Simulation summary

When gaseous WF2Cl (name: chlorodifluorotungsten) is calculated with binary-encounter-Bethe (BEB) theory on Hartree-Fock orbitals with an ωB97M-V threshold (remark: not checked against measurements; Hartree-Fock's electronic state may differ from DFT's), the electron-impact ionisation rate coefficient for Maxwellian electrons at kT = 2 eV is 1.7e-16 m³/s, the electron-impact ionisation rate coefficient for Maxwellian electrons at kT = 3 eV is 1.4e-15 m³/s, the electron-impact ionisation rate coefficient for Maxwellian electrons at kT = 5 eV is 9.7e-15 m³/s and the electron-impact ionisation rate coefficient for Maxwellian electrons at kT = 10 eV is 5.4e-14 m³/s. We ran binary-encounter-Bethe (BEB) theory on Hartree-Fock orbitals with an ωB97M-V threshold on gaseous MoEtCl3 (name: trichloro(ethyl)molybdenum) (remark: not checked against measurements; Hartree-Fock's electronic state may differ from DFT's) and found that its electron-impact ionisation rate coefficient for Maxwellian electrons at kT = 2 eV is 4.1e-16 m³/s, its electron-impact ionisation rate coefficient for Maxwellian electrons at kT = 3 eV is 3.3e-15 m³/s, its electron-impact ionisation rate coefficient for Maxwellian electrons at kT = 5 eV is 2.3e-14 m³/s and its electron-impact ionisation rate coefficient for Maxwellian electrons at kT = 10 eV is 1.3e-13 m³/s. When gaseous Sb(vinyl) (name: vinylantimony) is calculated with binary-encounter-Bethe (BEB) theory on Hartree-Fock orbitals with an ωB97M-V threshold (remark: not checked against measurements), the electron-impact ionisation rate coefficient for Maxwellian electrons at kT = 2 eV is 7.9e-16 m³/s, the electron-impact ionisation rate coefficient for Maxwellian electrons at kT = 3 eV is 4.6e-15 m³/s, the electron-impact ionisation rate coefficient for Maxwellian electrons at kT = 5 eV is 2.2e-14 m³/s and the electron-impact ionisation rate coefficient for Maxwellian electrons at kT = 10 eV is 8.9e-14 m³/s. We ran binary-encounter-Bethe (BEB) theory on Hartree-Fock orbitals with an ωB97M-V threshold on gaseous TiF4(NHMe2) (name: (dimethylamine)tetrafluorotitanium) (remark: not checked against measurements; Hartree-Fock's electronic state may differ from DFT's) and found that its electron-impact ionisation rate coefficient for Maxwellian electrons at kT = 2 eV is 6.6e-17 m³/s, its electron-impact ionisation rate coefficient for Maxwellian electrons at kT = 3 eV is 8.1e-16 m³/s, its electron-impact ionisation rate coefficient for Maxwellian electrons at kT = 5 eV is 8e-15 m³/s and its electron-impact ionisation rate coefficient for Maxwellian electrons at kT = 10 eV is 6e-14 m³/s. When gaseous OsO (name: osmium monoxide) is calculated with binary-encounter-Bethe (BEB) theory on Hartree-Fock orbitals with an ωB97M-V threshold (remark: not checked against measurements; its ionization threshold is unsure; Hartree-Fock's electronic state may differ from DFT's; a ground state's spin is unsure; spin-contaminated; lacks the spin-orbit correction), the electron-impact ionisation rate coefficient for Maxwellian electrons at kT = 2 eV is 3.1e-16 m³/s, the electron-impact ionisation rate coefficient for Maxwellian electrons at kT = 3 eV is 2.1e-15 m³/s, the electron-impact ionisation rate coefficient for Maxwellian electrons at kT = 5 eV is 1.2e-14 m³/s and the electron-impact ionisation rate coefficient for Maxwellian electrons at kT = 10 eV is 5.3e-14 m³/s. We ran binary-encounter-Bethe (BEB) theory on Hartree-Fock orbitals with an ωB97M-V threshold on gaseous ZrCl2(OtBu) (name: (tert-butoxo)dichlorozirconium) (remark: not checked against measurements; Hartree-Fock's electronic state may differ from DFT's) and found that its electron-impact ionisation rate coefficient for Maxwellian electrons at kT = 2 eV is 6.1e-16 m³/s, its electron-impact ionisation rate coefficient for Maxwellian electrons at kT = 3 eV is 4.2e-15 m³/s, its electron-impact ionisation rate coefficient for Maxwellian electrons at kT = 5 eV is 2.7e-14 m³/s and its electron-impact ionisation rate coefficient for Maxwellian electrons at kT = 10 eV is 1.4e-13 m³/s. When gaseous HfF2(OH) (name: difluoro(hydroxo)hafnium) is calculated with binary-encounter-Bethe (BEB) theory on Hartree-Fock orbitals with an ωB97M-V threshold (remark: not checked against measurements; Hartree-Fock's electronic state may differ from DFT's), the electron-impact ionisation rate coefficient for Maxwellian electrons at kT = 2 eV is 3.4e-16 m³/s, the electron-impact ionisation rate coefficient for Maxwellian electrons at kT = 3 eV is 1.8e-15 m³/s, the electron-impact ionisation rate coefficient for Maxwellian electrons at kT = 5 eV is 9.2e-15 m³/s and the electron-impact ionisation rate coefficient for Maxwellian electrons at kT = 10 eV is 4.4e-14 m³/s. When gaseous HfHCl2 (name: dichlorohydridohafnium) is calculated with binary-encounter-Bethe (BEB) theory on Hartree-Fock orbitals with an ωB97M-V threshold (remark: not checked against measurements; Hartree-Fock's electronic state may differ from DFT's), the electron-impact ionisation rate coefficient for Maxwellian electrons at kT = 2 eV is 3.8e-16 m³/s, the electron-impact ionisation rate coefficient for Maxwellian electrons at kT = 3 eV is 2.7e-15 m³/s, the electron-impact ionisation rate coefficient for Maxwellian electrons at kT = 5 eV is 1.7e-14 m³/s and the electron-impact ionisation rate coefficient for Maxwellian electrons at kT = 10 eV is 8.3e-14 m³/s. When gaseous ZrMe3 (name: trimethylzirconium) is calculated with binary-encounter-Bethe (BEB) theory on Hartree-Fock orbitals with an ωB97M-V threshold (remark: not checked against measurements; Hartree-Fock's electronic state may differ from DFT's), the electron-impact ionisation rate coefficient for Maxwellian electrons at kT = 2 eV is 1.1e-15 m³/s, the electron-impact ionisation rate coefficient for Maxwellian electrons at kT = 3 eV is 5.6e-15 m³/s, the electron-impact ionisation rate coefficient for Maxwellian electrons at kT = 5 eV is 2.7e-14 m³/s and the electron-impact ionisation rate coefficient for Maxwellian electrons at kT = 10 eV is 1.2e-13 m³/s. We ran binary-encounter-Bethe (BEB) theory on Hartree-Fock orbitals with an ωB97M-V threshold on gaseous IrCl(OH) (name: chloro(hydroxo)iridium) (remark: not checked against measurements; its ionization threshold is unsure; Hartree-Fock's electronic state may differ from DFT's) and found that its electron-impact ionisation rate coefficient for Maxwellian electrons at kT = 2 eV is 1.6e-16 m³/s, its electron-impact ionisation rate coefficient for Maxwellian electrons at kT = 3 eV is 1.5e-15 m³/s, its electron-impact ionisation rate coefficient for Maxwellian electrons at kT = 5 eV is 1.1e-14 m³/s and its electron-impact ionisation rate coefficient for Maxwellian electrons at kT = 10 eV is 6.2e-14 m³/s. When gaseous WO2F2 (name: difluorodioxotungsten) is calculated with binary-encounter-Bethe (BEB) theory on Hartree-Fock orbitals with an ωB97M-V threshold (remark: not checked against measurements; Hartree-Fock's electronic state may differ from DFT's), the electron-impact ionisation rate coefficient for Maxwellian electrons at kT = 2 eV is 3e-17 m³/s, the electron-impact ionisation rate coefficient for Maxwellian electrons at kT = 3 eV is 4.1e-16 m³/s, the electron-impact ionisation rate coefficient for Maxwellian electrons at kT = 5 eV is 4.2e-15 m³/s and the electron-impact ionisation rate coefficient for Maxwellian electrons at kT = 10 eV is 3.2e-14 m³/s. When gaseous MoCl4(OH) (name: tetrachloro(hydroxo)molybdenum) is calculated with binary-encounter-Bethe (BEB) theory on Hartree-Fock orbitals with an ωB97M-V threshold (remark: not checked against measurements; its ionization threshold is unsure; Hartree-Fock's electronic state may differ from DFT's), the electron-impact ionisation rate coefficient for Maxwellian electrons at kT = 2 eV is 3.1e-16 m³/s, the electron-impact ionisation rate coefficient for Maxwellian electrons at kT = 3 eV is 2.8e-15 m³/s, the electron-impact ionisation rate coefficient for Maxwellian electrons at kT = 5 eV is 2e-14 m³/s and the electron-impact ionisation rate coefficient for Maxwellian electrons at kT = 10 eV is 1.1e-13 m³/s. When gaseous GeCl2(C2H4) (name: dichloro(ethylene)germanium) is calculated with binary-encounter-Bethe (BEB) theory on Hartree-Fock orbitals with an ωB97M-V threshold (remark: not checked against measurements), the electron-impact ionisation rate coefficient for Maxwellian electrons at kT = 2 eV is 3.7e-16 m³/s, the electron-impact ionisation rate coefficient for Maxwellian electrons at kT = 3 eV is 3.1e-15 m³/s, the electron-impact ionisation rate coefficient for Maxwellian electrons at kT = 5 eV is 2.1e-14 m³/s and the electron-impact ionisation rate coefficient for Maxwellian electrons at kT = 10 eV is 1.1e-13 m³/s. We ran binary-encounter-Bethe (BEB) theory on Hartree-Fock orbitals with an ωB97M-V threshold on gaseous SnCl3(O2CH) (name: trichloro(formato)tin) (remark: not checked against measurements) and found that its electron-impact ionisation rate coefficient for Maxwellian electrons at kT = 2 eV is 1.6e-16 m³/s, its electron-impact ionisation rate coefficient for Maxwellian electrons at kT = 3 eV is 1.9e-15 m³/s, its electron-impact ionisation rate coefficient for Maxwellian electrons at kT = 5 eV is 1.6e-14 m³/s and its electron-impact ionisation rate coefficient for Maxwellian electrons at kT = 10 eV is 9.5e-14 m³/s. When gaseous Sn(NMe2)4 (name: tetrakis(dimethylamido)tin (TDMASn)) is calculated with binary-encounter-Bethe (BEB) theory on Hartree-Fock orbitals with an ωB97M-V threshold (remark: not checked against measurements), the electron-impact ionisation rate coefficient for Maxwellian electrons at kT = 2 eV is 1.3e-15 m³/s, the electron-impact ionisation rate coefficient for Maxwellian electrons at kT = 3 eV is 8.3e-15 m³/s, the electron-impact ionisation rate coefficient for Maxwellian electrons at kT = 5 eV is 4.7e-14 m³/s and the electron-impact ionisation rate coefficient for Maxwellian electrons at kT = 10 eV is 2.4e-13 m³/s. When gaseous Sb(NMe2) (name: (dimethylamido)antimony) is calculated with binary-encounter-Bethe (BEB) theory on Hartree-Fock orbitals with an ωB97M-V threshold (remark: not checked against measurements; a ground state's spin is unsure), the electron-impact ionisation rate coefficient for Maxwellian electrons at kT = 2 eV is 1e-15 m³/s, the electron-impact ionisation rate coefficient for Maxwellian electrons at kT = 3 eV is 5.4e-15 m³/s, the electron-impact ionisation rate coefficient for Maxwellian electrons at kT = 5 eV is 2.5e-14 m³/s and the electron-impact ionisation rate coefficient for Maxwellian electrons at kT = 10 eV is 1e-13 m³/s. We ran binary-encounter-Bethe (BEB) theory on Hartree-Fock orbitals with an ωB97M-V threshold on gaseous GeH(OMe)3 (name: trimethoxygermane) (remark: not checked against measurements) and found that its electron-impact ionisation rate coefficient for Maxwellian electrons at kT = 2 eV is 1.7e-16 m³/s, its electron-impact ionisation rate coefficient for Maxwellian electrons at kT = 3 eV is 1.8e-15 m³/s, its electron-impact ionisation rate coefficient for Maxwellian electrons at kT = 5 eV is 1.4e-14 m³/s and its electron-impact ionisation rate coefficient for Maxwellian electrons at kT = 10 eV is 8.8e-14 m³/s. We ran binary-encounter-Bethe (BEB) theory on Hartree-Fock orbitals with an ωB97M-V threshold on gaseous SiCl3(dmp) (name: trichloro(3-dimethylaminopropyl)silane) (remark: not checked against measurements) and found that its electron-impact ionisation rate coefficient for Maxwellian electrons at kT = 2 eV is 4.8e-16 m³/s, its electron-impact ionisation rate coefficient for Maxwellian electrons at kT = 3 eV is 4.2e-15 m³/s, its electron-impact ionisation rate coefficient for Maxwellian electrons at kT = 5 eV is 3e-14 m³/s and its electron-impact ionisation rate coefficient for Maxwellian electrons at kT = 10 eV is 1.7e-13 m³/s. When gaseous Rh(PH3) (name: (phosphine)rhodium) is calculated with binary-encounter-Bethe (BEB) theory on Hartree-Fock orbitals with an ωB97M-V threshold (remark: not checked against measurements; Hartree-Fock's electronic state may differ from DFT's), the electron-impact ionisation rate coefficient for Maxwellian electrons at kT = 2 eV is 9.3e-16 m³/s, the electron-impact ionisation rate coefficient for Maxwellian electrons at kT = 3 eV is 5.1e-15 m³/s, the electron-impact ionisation rate coefficient for Maxwellian electrons at kT = 5 eV is 2.4e-14 m³/s and the electron-impact ionisation rate coefficient for Maxwellian electrons at kT = 10 eV is 1e-13 m³/s. When gaseous SnH3(SMe) (name: trihydrido(methanethiolato)tin) is calculated with binary-encounter-Bethe (BEB) theory on Hartree-Fock orbitals with an ωB97M-V threshold (remark: not checked against measurements), the electron-impact ionisation rate coefficient for Maxwellian electrons at kT = 2 eV is 4.8e-16 m³/s, the electron-impact ionisation rate coefficient for Maxwellian electrons at kT = 3 eV is 3.5e-15 m³/s, the electron-impact ionisation rate coefficient for Maxwellian electrons at kT = 5 eV is 2e-14 m³/s and the electron-impact ionisation rate coefficient for Maxwellian electrons at kT = 10 eV is 9.5e-14 m³/s. When gaseous TaO2F (name: fluorodioxotantalum) is calculated with binary-encounter-Bethe (BEB) theory on Hartree-Fock orbitals with an ωB97M-V threshold (remark: not checked against measurements; Hartree-Fock's electronic state may differ from DFT's), the electron-impact ionisation rate coefficient for Maxwellian electrons at kT = 2 eV is 7.9e-17 m³/s, the electron-impact ionisation rate coefficient for Maxwellian electrons at kT = 3 eV is 8.4e-16 m³/s, the electron-impact ionisation rate coefficient for Maxwellian electrons at kT = 5 eV is 6.8e-15 m³/s and the electron-impact ionisation rate coefficient for Maxwellian electrons at kT = 10 eV is 4.2e-14 m³/s. We ran binary-encounter-Bethe (BEB) theory on Hartree-Fock orbitals with an ωB97M-V threshold on gaseous Ru(OH)4 (name: tetrahydroxoruthenium) (remark: not checked against measurements; Hartree-Fock's electronic state may differ from DFT's) and found that its electron-impact ionisation rate coefficient for Maxwellian electrons at kT = 2 eV is 1.5e-16 m³/s, its electron-impact ionisation rate coefficient for Maxwellian electrons at kT = 3 eV is 1.3e-15 m³/s, its electron-impact ionisation rate coefficient for Maxwellian electrons at kT = 5 eV is 1e-14 m³/s and its electron-impact ionisation rate coefficient for Maxwellian electrons at kT = 10 eV is 6.2e-14 m³/s. When gaseous LaCl2(NEtMe) (name: dichloro(ethylmethylamido)lanthanum) is calculated with binary-encounter-Bethe (BEB) theory on Hartree-Fock orbitals with an ωB97M-V threshold (remark: not checked against measurements; Hartree-Fock's electronic state may differ from DFT's), the electron-impact ionisation rate coefficient for Maxwellian electrons at kT = 2 eV is 6.4e-16 m³/s, the electron-impact ionisation rate coefficient for Maxwellian electrons at kT = 3 eV is 4.9e-15 m³/s, the electron-impact ionisation rate coefficient for Maxwellian electrons at kT = 5 eV is 3e-14 m³/s and the electron-impact ionisation rate coefficient for Maxwellian electrons at kT = 10 eV is 1.5e-13 m³/s. When gaseous NbCl5(AsH3) (name: (arsine)pentachloroniobium) is calculated with binary-encounter-Bethe (BEB) theory on Hartree-Fock orbitals with an ωB97M-V threshold (remark: not checked against measurements; Hartree-Fock's electronic state may differ from DFT's), the electron-impact ionisation rate coefficient for Maxwellian electrons at kT = 2 eV is 3.5e-16 m³/s, the electron-impact ionisation rate coefficient for Maxwellian electrons at kT = 3 eV is 3.6e-15 m³/s, the electron-impact ionisation rate coefficient for Maxwellian electrons at kT = 5 eV is 2.8e-14 m³/s and the electron-impact ionisation rate coefficient for Maxwellian electrons at kT = 10 eV is 1.6e-13 m³/s. We ran binary-encounter-Bethe (BEB) theory on Hartree-Fock orbitals with an ωB97M-V threshold on gaseous Ru(NMe2)3 (name: tris(dimethylamido)ruthenium) (remark: not checked against measurements; its ionization threshold is unsure; Hartree-Fock's electronic state may differ from DFT's) and found that its electron-impact ionisation rate coefficient for Maxwellian electrons at kT = 2 eV is 9.8e-16 m³/s, its electron-impact ionisation rate coefficient for Maxwellian electrons at kT = 3 eV is 6.5e-15 m³/s, its electron-impact ionisation rate coefficient for Maxwellian electrons at kT = 5 eV is 3.8e-14 m³/s and its electron-impact ionisation rate coefficient for Maxwellian electrons at kT = 10 eV is 1.9e-13 m³/s. When gaseous CMe2 (name: dimethylcarbon) is calculated with binary-encounter-Bethe (BEB) theory on Hartree-Fock orbitals with an ωB97M-V threshold (remark: not checked against measurements; a ground state's spin is unsure), the electron-impact ionisation rate coefficient for Maxwellian electrons at kT = 2 eV is 3.7e-16 m³/s, the electron-impact ionisation rate coefficient for Maxwellian electrons at kT = 3 eV is 2.2e-15 m³/s, the electron-impact ionisation rate coefficient for Maxwellian electrons at kT = 5 eV is 1.2e-14 m³/s and the electron-impact ionisation rate coefficient for Maxwellian electrons at kT = 10 eV is 5.7e-14 m³/s. We ran binary-encounter-Bethe (BEB) theory on Hartree-Fock orbitals with an ωB97M-V threshold on gaseous SnH2Cl2 (name: dichlorodihydridotin) (remark: not checked against measurements) and found that its electron-impact ionisation rate coefficient for Maxwellian electrons at kT = 2 eV is 1.7e-16 m³/s, its electron-impact ionisation rate coefficient for Maxwellian electrons at kT = 3 eV is 1.8e-15 m³/s, its electron-impact ionisation rate coefficient for Maxwellian electrons at kT = 5 eV is 1.3e-14 m³/s and its electron-impact ionisation rate coefficient for Maxwellian electrons at kT = 10 eV is 7.4e-14 m³/s. We ran binary-encounter-Bethe (BEB) theory on Hartree-Fock orbitals with an ωB97M-V threshold on gaseous ReO2F2 (name: difluorodioxorhenium) (remark: not checked against measurements; its ionization threshold is unsure; Hartree-Fock's electronic state may differ from DFT's) and found that its electron-impact ionisation rate coefficient for Maxwellian electrons at kT = 2 eV is 3.9e-17 m³/s, its electron-impact ionisation rate coefficient for Maxwellian electrons at kT = 3 eV is 4.4e-16 m³/s, its electron-impact ionisation rate coefficient for Maxwellian electrons at kT = 5 eV is 4.2e-15 m³/s and its electron-impact ionisation rate coefficient for Maxwellian electrons at kT = 10 eV is 3.2e-14 m³/s. We ran binary-encounter-Bethe (BEB) theory on Hartree-Fock orbitals with an ωB97M-V threshold on gaseous AlMe(OiPr) (name: isopropoxo(methyl)aluminium) (remark: not checked against measurements) and found that its electron-impact ionisation rate coefficient for Maxwellian electrons at kT = 2 eV is 7.6e-16 m³/s, its electron-impact ionisation rate coefficient for Maxwellian electrons at kT = 3 eV is 4.2e-15 m³/s, its electron-impact ionisation rate coefficient for Maxwellian electrons at kT = 5 eV is 2.3e-14 m³/s and its electron-impact ionisation rate coefficient for Maxwellian electrons at kT = 10 eV is 1.1e-13 m³/s. We ran binary-encounter-Bethe (BEB) theory on Hartree-Fock orbitals with an ωB97M-V threshold on gaseous Rh(hfac)(cod) (name: (1,5-cyclooctadiene)(hexafluoroacetylacetonato)rhodium) (remark: not checked against measurements; Hartree-Fock's electronic state may differ from DFT's) and found that its electron-impact ionisation rate coefficient for Maxwellian electrons at kT = 2 eV is 8.1e-16 m³/s, its electron-impact ionisation rate coefficient for Maxwellian electrons at kT = 3 eV is 5.9e-15 m³/s, its electron-impact ionisation rate coefficient for Maxwellian electrons at kT = 5 eV is 3.8e-14 m³/s and its electron-impact ionisation rate coefficient for Maxwellian electrons at kT = 10 eV is 2.2e-13 m³/s. When gaseous GaCl(OiPr) (name: chloro(isopropoxo)gallium) is calculated with binary-encounter-Bethe (BEB) theory on Hartree-Fock orbitals with an ωB97M-V threshold (remark: not checked against measurements), the electron-impact ionisation rate coefficient for Maxwellian electrons at kT = 2 eV is 3e-16 m³/s, the electron-impact ionisation rate coefficient for Maxwellian electrons at kT = 3 eV is 2.5e-15 m³/s, the electron-impact ionisation rate coefficient for Maxwellian electrons at kT = 5 eV is 1.7e-14 m³/s and the electron-impact ionisation rate coefficient for Maxwellian electrons at kT = 10 eV is 9.6e-14 m³/s. We ran binary-encounter-Bethe (BEB) theory on Hartree-Fock orbitals with an ωB97M-V threshold on gaseous B(allyl)Me2 (name: (allyl)dimethylborane) (remark: not checked against measurements) and found that its electron-impact ionisation rate coefficient for Maxwellian electrons at kT = 2 eV is 3.2e-16 m³/s, its electron-impact ionisation rate coefficient for Maxwellian electrons at kT = 3 eV is 2.6e-15 m³/s, its electron-impact ionisation rate coefficient for Maxwellian electrons at kT = 5 eV is 1.8e-14 m³/s and its electron-impact ionisation rate coefficient for Maxwellian electrons at kT = 10 eV is 9.9e-14 m³/s.